DFT results

When TaNi2Ga (space group P4/mmm) is calculated with DFT-PBEsol, the density of states within about 0.2 eV of the Fermi level is 0.677 states/eV per atom, the mean Fermi velocity is 4.780 10⁵ m/s, the shear modulus (Hill average) is 72.07 GPa, the Young's modulus (Hill average) is 193.5 GPa, the elastic constant C11 is 255.5 GPa and the elastic constant C12 is 182.2 GPa.
When Al3CuIrMo3 (space group P3m1, No. 156) is calculated with TM (remark: doubtful: the average over energy may be far from the value at the Fermi level itself, and can even change the other way), the density of states within about 0.2 eV of the Fermi level is 0.535 states/eV per atom.
We ran DFT-PBEsol on Hf3NTa (space group Pm-3m, No. 221) and found that its density of states within about 0.2 eV of the Fermi level is 0.565 states/eV per atom, its shear modulus (Hill average) is 103.9 GPa, its Young's modulus (Hill average) is 261.5 GPa, its elastic constant C11 is 297.3 GPa, its elastic constant C12 is 122.9 GPa and its elastic constant C44 is 116.7 GPa.
We ran WC on HfRu2P2 (space group I4/mmm) and found that its density of states within about 0.2 eV of the Fermi level is 0.345 states/eV per atom.